Calculated properties

HSE06 run on NiRu3Co4Si3Ge (Pm) finished: formation energy = -0.21 eV per atom
PET-OMat-S (machine-learned potential) run on CoIrLa6 (No. 148) finished: incompressibility = 35 GPa